Simulation summary

Q: What does r²SCAN+rVV10 with HSE06 band edges give for BaMg$_2$As$_2$(0001) [P-3m1]/silicon(111) [Fd-3m]?
A: The band offset VBM(BaMg$_2$As$_2$) − VBM(Si) is -0.162 eV and the band offset CBM(BaMg$_2$As$_2$) − CBM(Si) is 0.296 eV.

Task: estimate the r2SCAN result for hafnium diboride on a gallium antimonide (110) substrate.
Answer: interfacial energy γ 2.05 J/m2

Task: estimate the r²SCAN+rVV10 with HSE06 band edges result for tin telluride (100) [Fm-3m]/tin dioxide (100) [P4$_2$/mnm].
Answer: band offset VBM(SnTe) − VBM(SnO$_2$) 3.62 eV and band offset CBM(SnTe) − CBM(SnO$_2$) 1.02 eV

Task: estimate the r²SCAN+rVV10 result for Fm-3m K2PtCl6(110) on Pm-3m BaSnO3(110).
Answer: work of separation per unit area 0.318 J/m2, shortest interatomic distance across the interface 2.71 Å and interface dipole -0.292 eV